First-principles data

substitutional B at the Si dangling-bond site (three N neighbours) near the interface between Si₃N₄ and the polar faces of GaN, N-face (0001̄) GaN/a-Si₃N₄ interface 2, 5.1 Å into the Si₃N₄ | r2SCAN (remark: one site in one model; shallow levels aren't counted) | defect charge q stable over the whole GaN bandgap 0.00 e
O substituted for the threefold-coordinated N of a dangling bond backed by three Ga, near the HfO₂/GaN(0001) interface, at a depth of 1.2 Å in GaN, measured from interface 2 between its N face (0001̄) and HfO₂ | HSE06 (remark: one site in one model; shallow levels aren't counted) | defect charge q stable over the whole GaN bandgap 0.00 e
O_N point defect near the interface of a coherent Al₀.₂₅Ga₀.₇₅N epilayer on GaN(0001), at a depth of 4.2 Å in GaN, measured from interface 1 between its Ga face (0001) and Al₀.₂₅Ga₀.₇₅N | HISS (remark: one site in one model; shallow levels aren't counted) | defect charge q stable over the whole GaN bandgap 1 e